Simulation summary

| compound | case | method | remark | result |
|---|---|---|---|---|
| amorphous-phase InGaZnO4 | O atom (bonded to 1 In, 1 Ga and 1 Zn; 3.66 Å from the defect) at an O vacancy (charge 0; the missing O was bonded to 2 Ga and 1 Zn; nearest metals Ga at 1.3 Å, Zn at 1.9 Å, Ga at 2.5 Å, Ga at 3.1 Å and Zn at 3.4 Å) | LAK on r2SCAN geometries | such values missed their lab check; a learned potential made the glass | ¹⁷O QCC (C_Q) 4.75 MHz |
| In-Ga-O in the amorphous phase (In:Ga at. ratio 3:1) | O atom (neighbours In at 2.11 Å (which has 5 O), In at 2.16 Å (5 O), In at 2.25 Å (5 O), In at 2.37 Å (5 O); 2.83 Å from the defect) at an O vacancy holding one H (charge +1; as H on metal; the missing O was bonded to 4 In; nearest metals In at 2.1 Å, In at 2.2 Å, In at 2.3 Å, In at 3.0 Å and Ga at 3.3 Å) | LAK on r2SCAN geometries | such values missed their lab check; a learned potential made the glass; the sign means little, as η is near 1 | ¹⁷O QCC (C_Q) 2.03 MHz; EFG tensor asymmetry 0.95 |
| amorphous indium gallium zinc oxide with an atomic ratio of In:Ga:Zn = 2:1:2 | O atom (bonded to 2 Ga and 2 Zn; 3.29 Å from the defect) at interstitial H (charge -1; as a hydroxyl; nearest metals Zn at 2.5 Å, In at 2.6 Å, Ga at 2.6 Å, Zn at 2.6 Å and Zn at 2.7 Å) | LAK on r2SCAN geometries | such values missed their lab check; a learned potential made the glass; it may ionize in a larger cell; metals trap two of the electrons, and in HSE06 such forms are almost never as stable as charge +1 | ¹⁷O QCC (C_Q) 3.85 MHz |
| amorphous indium gallium zinc oxide with an atomic ratio of In:Ga:Zn = 1:3:6 | O atom (bonded to 3 Ga; 2.65 Å from the defect) at interstitial H (charge -1; as H on metal; nearest metals Ga at 1.6 Å, Zn at 2.1 Å, In at 2.7 Å, Zn at 3.2 Å and Ga at 3.3 Å) | LAK on r2SCAN geometries | such values missed their lab check; a learned potential made the glass; usually not the lowest form at this charge; includes a lasting rearrangement of the glass | ¹⁷O QCC (C_Q) 4.76 MHz |
| amorphous indium gallium zinc oxide with an atomic ratio of In:Ga:Zn = 1:3:2 | O atom (bonded to 1 In, 1 Ga and 2 Zn at 1.89 to 2.24 Å), non-defective cell, melt-quench realization 3 | r2SCAN meta-GGA | such values missed their lab check; a learned potential made the glass | ¹⁷O QCC (C_Q) -2.36 MHz; EFG tensor asymmetry 0.57 |
| In-Zn-O in the amorphous phase (In:Zn at. ratio 1:3) | O atom (bonded to 3 In and 1 Zn; 3.69 Å from the defect) at interstitial H (charge +1; as a hydroxyl; nearest metals Zn at 2.3 Å, Zn at 2.4 Å, Zn at 2.4 Å, Zn at 2.6 Å and Zn at 2.6 Å) | LAK on r2SCAN geometries | such values missed their lab check; a learned potential made the glass | ¹⁷O QCC (C_Q) -1.81 MHz |
| Ga-Zn-O in the amorphous phase (Ga:Zn at. ratio 5:1) | O atom (bonded to 2 Ga and 1 Zn; 2.83 Å from the defect) at an O vacancy holding one H (charge +1; as H on metal; the missing O was bonded to 2 Ga and 1 Zn; nearest metals Ga at 1.9 Å, Ga at 2.0 Å, Ga at 3.2 Å, Ga at 3.3 Å and Zn at 3.5 Å) | LAK on r2SCAN geometries | such values missed their lab check; a learned potential made the glass | ¹⁷O QCC (C_Q) 5.73 MHz |
| amorphous indium gallium zinc oxide with an atomic ratio of In:Ga:Zn = 3:1:1 | O atom (bonded to 1 In and 2 Ga at 1.85 to 2.10 Å), non-defective cell, melt-quench realization 4 | r2SCAN meta-GGA | such values missed their lab check; a learned potential made the glass | ¹⁷O QCC (C_Q) 6.18 MHz; EFG tensor asymmetry 0.19 |